DFT results

| compound | symmetry | case | functional | remark | lowest eigenvalue of the elastic dipole tensor in charge state +1, with the Fermi level at the VBM (positive for lattice expansion) [eV] | middle of the three eigenvalues of the elastic dipole P, charge state q = +1, Fermi level pinned at the VBM, P > 0 for expansion [eV] | largest elastic dipole eigenvalue at charge +1, Fermi energy at the valence-band maximum (positive if the lattice expands) [eV] |
|---|---|---|---|---|---|---|---|
| monoclinic HfO₂ | P2₁/c | Nb atom occupying a Hf lattice site complexed with a Lu atom occupying a Hf lattice site, in its lowest form at each charge | HSE | the supercell may bias an open shell's anisotropy; not checked against measurements | 1.0 | 2.5 | 3.7 |